{"formula": "HfNbTi₂O₈", "sg": "Pmm2, no. 25", "xc": "v2-sregTM", "density of states within about 0.4 eV of the Fermi energy [states/eV per atom]": 0.451}
{"formula": "Y6Co2Zn", "sg": "Immm", "case": "Fe substituting for Co (9-fold site), 1 in 8", "xc": "DFT-PBEsol", "density of states within about 0.4 eV of the Fermi energy [states/eV per atom]": 1.026, "spin polarisation near the Fermi level [%]": -2.35, "net spin magnetic moment per cell [μB]": 0.564, "maximum spin magnetic moment on a single atom [μB]": 0.457}
{"formula": "6H-BaFeO₃", "sg": "P6₃/mmc, no. 194", "case": "Co-for-Fe substitution (Co_Fe) (site 2 of 2), 1 of 6 replaced", "xc": "PBEsol+SOC", "density of states within about 0.4 eV of the Fermi energy [states/eV per atom]": 0.280, "net spin magnetic moment per cell [μB]": 18.98, "maximum spin magnetic moment on a single atom [μB]": 3.569, "maximum absolute local orbital moment [μB]": 0.062}
{"formula": "NbWMo₂Se₈", "sg": "Imm2, no. 44", "case": "neutral Se vacancy (V_Se) (site 4 of 4), supercell size: 24 atoms", "xc": "GAM", "remark": "doubtful: the cells may differ in a second way, such as a distortion that only some of them made, so their differences needn't come from the stated change", "density of states within about 0.4 eV of the Fermi energy [states/eV per atom]": 0.193}
{"formula": "TiIrCuAl", "sg": "F-43m", "case": "Pt substituting for Ir, 1 in 8", "xc": "vdW-DF3-opt1", "density of states within about 0.4 eV of the Fermi energy [states/eV per atom]": 0.628}
{"formula": "CrFe₂AlC", "sg": "P4/mmm, no. 123", "xc": "DFT-HSE06", "density of states within about 0.4 eV of the Fermi energy [states/eV per atom]": 0.317, "spin polarisation near the Fermi level [%]": -10.96, "maximum spin magnetic moment on a single atom [μB]": 2.641}
{"formula": "La₃Ag₃Zn₈", "sg": "C2/m, no. 12", "case": "Hf-for-La substitution (Hf_La) (site 1 of 2), 1 of 6 replaced", "xc": "vdW-DF", "density of states within about 0.4 eV of the Fermi energy [states/eV per atom]": 0.593}
{"formula": "Ca2Rh3PtSn4", "sg": "P-4m2", "case": "neutral Ca vacancy, 30-atom cell", "xc": "DFT-HSE06", "density of states within about 0.4 eV of the Fermi energy [states/eV per atom]": 0.433}